[DFT-r2SCAN] Ag atom at the [11̄00]-axis symmetric tilt grain boundary on the (112̄4) plane of hcp Ru, solute swapped for a Ru atom 1.8 Å from the plane of the boundary, one per 0.65 nm² of boundary area (remark: this method missed its lab check): segregation energy from a substitutional site in bulk Ru (negative if bound) = -0.54 eV